| formula | theory | remark | E_segr vs the same defect in bulk NiSi (<0 = bound) [eV] |
|---|---|---|---|
| diffusion of the pair of substitutional Cl and a vacancy on Ni sites along the (011) twin boundary in MnP-type NiSi | DFT-r2SCAN | not checked against measurements; may depend on the cell's width; the defect's lowest form includes an antisite, and might come apart | -0.81 |